Calculated properties

diffusion of Si along the (10-13)[1-210] symmetric tilt GB in hcp Ru | RPBE (remark: the same calculation in r2SCAN missed its lab check) | diffusion activation energy along [1-210], including any defect formation: 2.89 eV | diffusion activation energy along [30-3-2], including any defect formation: 4.18 eV | activation energy difference relative to bulk diffusion, along the easiest direction: -1.12 eV | lowest grain-boundary diffusion activation energy relative to bulk, including the segregation energy: -1.78 eV